* rocksalt magnesium oxide, H in an interstitial position paired with a Ti dopant on a Mg site, charge -1, C3v symmetry: PBEsol at r2SCAN's lattice hydrogen–titanium bond distance in the defect center 1.663 angstrom